DFT results

Crystal & Theory & Remark & BDE(0 K) [eV] \\
\hline
loss of CF$_3$ from Mo(CF$_3$)F$_5$ to give MoF$_5$ in the gas phase & r²SCAN-D4//ωB97X-D3(BJ) & not checked against measurements & 1.17 \\
the gas-phase dissociation CF3I → CF3 + I & r²SCAN-D4//ωB97X-D3(BJ) & not checked against measurements & 2.18 \\
the gas-phase dissociation MnCl(CO) → Mn(CO) + Cl & B2GP-PLYP-D3(BJ)//ωB97X-D3(BJ) & not checked against measurements; spin-contaminated; a ligand is only loosely held, with no true bond & 3.70 \\
gas-phase CuCl homolysis to Cu and Cl & B2GP-PLYP-D3(BJ)//ωB97X-D3(BJ) & not checked against measurements & 3.65 \\